DFT results

- InGaZnO₄ with an amorphous structure, O atom (bonded to 3 In; 3.69 Å from the defect) at an O vacancy holding one H (charge -1; as H on metal; the missing O was bonded to 1 In, 2 Ga and 1 Zn; nearest metals Ga at 2.0 Å, Zn at 2.0 Å, Ga at 2.2 Å, In at 2.4 Å and Zn at 3.3 Å): DFT-r2SCAN (remark: such values missed their lab check; a learned potential made the glass; it may ionize in a larger cell; metals trap two of the electrons, and in HSE06 such forms are almost never as stable as charge +1) quadrupole coupling C_Q of ¹⁷O 5.14 MHz, field-gradient asymmetry η 0.76